The etch step *Al + *OH + HCl(g) + H2O(g) → *Al-Cl + H2O(g) + H2O(g) (HCl turning OH into H2O, with H2O as the proton's relay) on (0001) surface of AlN with 3/4 of the first-layer aluminum atoms bonded to OH and 1/4 to H₂O (cell area 1.00 nm²) was studied in RPBE//r2SCAN+rVV10 (remark: not checked against measurements; a better way to the gas may need less; a higher saddle may lie on the way; a lower path may exist; other bonds change too; the polar slab has an unscreened field; the saddle covers only a later part of the step; the surface is metastable, as it has a lower form), where its overall reaction barrier, taken as the greatest climb from any state to a later one on the energy profile including desorption equals 2.59 eV.
Within HSE06 ΔSCF on r2SCAN geometries, the Sr-Cl pair (SrZr–ClO) in baddeleyite (ZrO₂) (charge +3, on the O site with 3 Zr at 2.05 to 2.16 Å, atom: Sr with 7 O at 2.24 to 2.82 Å and 1 Cl at 3.09 Å, part of the defect) (remark: such values missed their lab check, which had only other elements) is found to have a ΔEB(Sr 3d) relative to Sr_Zr (q = -2) of 2.50 eV.
Within HSE06 hybrid DFT, the Y-La pair (YHf–LaHf) in HfSiO₄ (I4₁/amd, No. 141) (charge 0, spin 1, about C1 symmetry, nucleus: Si with 4 O at 1.60 to 1.62 Å, 6.25 Å from the atom with the most spin) (remark: the defect's images may have set the spin's place; the isotropic part lacks core polarization) is found to have a ²⁹Si Fermi contact term of 15.2 MHz and an anisotropic part b of the silicon-29 hyperfine interaction (where A∥ = a + 2b) of -0.15 MHz.
Within ωB97M-V/SMD//B3LYP-D4, the first transition state in the aqueous cleavage of the Si-O bond of SiF3-OSiH3 (a cluster model of SiO2) by acetic acid (3 further explicit waters, etchant at 1 mol/L, associative path; at this point: Si-O forms) is found to have a Wiberg index of the scissile Si–O bond to the leaving group of 0.76, a central Si atomic charge (IAO) of 2.08 e, an IAO charge on the leaving O of -1.02 e and a Wiberg index for the partially formed Si-O bond of 0.20.
An In atom (bonded to 4 O; 3.17 Å from the defect) at an O vacancy holding two H (charge 0; as two H on metals; the missing O was bonded to 4 In; nearest metals In at 1.9 Å, In at 2.1 Å, In at 2.4 Å, In at 2.6 Å and In at 3.4 Å) in a-InZnO (In:Zn = 2:1) was studied in r2SCAN meta-GGA (remark: not checked against measurements; a learned potential made the glass; with the core hole its sign may differ), where its initial-state In 1s binding energy relative to the average for indium in the defect-free film equals 0.55 eV and its In 1s binding energy shift without final-state effects, relative to the same atom in the absence of the defect equals -0.10 eV.
A Ga atom (bonded to 5 O; 3.28 Å from the defect) at an O vacancy holding two H (charge 0; as two H on metals; the missing O was bonded to 3 Ga; nearest metals Ga at 1.9 Å, Ga at 2.2 Å, Ga at 2.6 Å, Ga at 2.7 Å and Ga at 2.9 Å) in amorphous-phase Ga₂O₃ was studied in r2SCAN meta-GGA (remark: such values missed their lab check; a learned potential made the glass; the sign means little, as η is near 1), where its quadrupole interaction constant C_Q of the ⁷¹Ga nucleus equals -11.9 MHz and its electric field gradient asymmetry parameter equals 0.93.
a single Al adatom at a type-A step edge (square microfacet) of Rh(111) was studied in transition-state theory on PBEsol (remark: the same calculation in r2SCAN+rVV10 missed its lab check on barriers), where its Γ_edge per path for hops along the step foot at 25 °C equals 450 s⁻¹, its Γ_edge per path for hops along the step foot at 100 °C equals 50000 s⁻¹, its Γ_edge per path for hops along the step foot at 250 °C equals 1.1e+07 s⁻¹ and its Γ_edge per path for hops along the step foot at 400 °C equals 2.1e+08 s⁻¹.
Within HSE06 hybrid DFT, the Zr-Al pair (ZrLa–AlLa) in hexagonal La₂O₃ (lowest-energy configuration for each charge state) (remark: not checked against measurements) is found to have a formation energy change ΔE_form at the VBM for defect charge +1 and a -1.5% hydrostatic change in cell volume of -104 meV, a formation energy change ΔE_form at the VBM for defect charge +1 and a +1.5% hydrostatic change in cell volume of 73 meV, a formation enthalpy change of the defect in charge state +1 with -2% equibiaxial strain in the (001) plane, Fermi energy at the valence-band edge of -816 meV, a formation enthalpy change of the defect in charge state +1 with +2% equibiaxial strain in the (001) plane, Fermi energy at the valence-band edge of 645 meV, a strain-induced shift in formation energy for the lowest-energy defect orientation, uniaxial stress along [100], -1% strain, q = +1, EF = E_VBM of -42 meV and a strain-induced shift in formation energy for the lowest-energy defect orientation, uniaxial stress along [100], +1% strain, q = +1, EF = E_VBM of 58 meV.